We ran r2SCAN on Ca2Cu3Zn2 (C2/m) and found that its absorptive part of the interband relative permittivity at 3 eV is 6.5 and its absorptive part of the interband relative permittivity at 5 eV is 3.5.
We ran r2SCAN+rVV10 on Ba6Bi2PSe (P2_1/c) and found that its principal component of the electric field gradient at the bismuth site is -13.0 ×10²¹ V/m², its Bi-site field-gradient asymmetry parameter is 0.62, its magnitude of the Bi quadrupole coupling constant is 132 MHz, its position of the highest-frequency peak in the bismuth NQR spectrum is 21.3 MHz, its principal component of the electric field gradient at the phosphorus site is -1.36 ×10²¹ V/m² and its P-site field-gradient asymmetry parameter is 0.95.
We ran r2SCAN on Sc2GaSn (P2_1/m) and found that its single-crystal elastic constant C46 is 17.3 GPa.
When C2H8NO3P (P212121) is calculated with r2SCAN with spin–orbit coupling, the r2SCAN E_g w/ SOC is 6.42 eV.